Computed values

Q: What does r²SCAN give for ZnV2S4 in Ima2, no. 46?
A: The mean electron effective mass is 7.20 electron masses.

Task: estimate the r²SCAN result for ScCmO3 in Pnma, no. 62.
Answer: mean electron effective mass 3.20 electron masses

Q: What does r2SCAN+U give for SmErCr2O8 in F222?
A: The mean electron effective mass is 4.10 electron masses.

Q: What does r²SCAN give for lammerite (copper(II) arsenate) in P21/c, no. 14?
A: The mean electron effective mass is 12.00 electron masses.